## adsorbate-free β-Ga₂O₃(010), surface Ga atom (bonded to 5 O; 1.6 Å below the adsorbate-free surface's top heavy atom) beside reacted SiH(NMe2)3 (split into C4H12N2Si (on Ga and O), H (on Ga) and C2H6N (on Ga)), surface coverage 0.73 nm⁻²
HSE06 ΔSCF on r2SCAN+rVV10 geometries results
remark: its lab check passed, but had no case like this; the surface is metastable, as it has a lower form; other products may be lower
ΔBE(Ga 2p3/2) vs. the substrate peak: 0.00 eV

## bare GaN(10-10), surface Ga atom (bonded to 3 N, and to F of the adsorbate; 0.2 Å below the adsorbate-free surface's top heavy atom) beside reacted hexafluoroacetylacetone (enol) (split into C5HF6O2 (on Ga and N) and H (on N)), coverage 1.01 per nm²
PBEsol ΔSCF on r2SCAN+rVV10 geometries results
remark: its lab check passed, but had no case like this; other products may be lower
ΔBE(Ga 2p3/2) vs. the substrate peak: 1.29 eV